DFT-r2SCAN predicts that orthorhombic Co1 S4 Y6 in Cmcm has an Y 4d partial density of states at the Fermi level per eV per Y atom of 0.56, a Co 3d partial density of states at the Fermi level per eV per Co atom of 0.41 and a S 3p partial density of states at the Fermi level per eV per S atom of 0.066.
r2SCAN+rVV10 predicts that C4H8Cl4N3O2P3 in Cc has an electron effective mass of 12.00 mₑ.